Computed values

Compound; Symmetry; Case; Method; Remark; Calculated smallest direct gap [eV]
ordered Hg0.125Cd0.875S0.75Te0.25; P3m1, trigonal; (0001) biaxial strain, ε = +2%; r2SCAN meta-GGA; doubtful: the gap is so narrow that the bands may be crossed or inverted; 0.054
In4TeSe2S; P3m1; -; PBEsol+D3(BJ); -; 0.334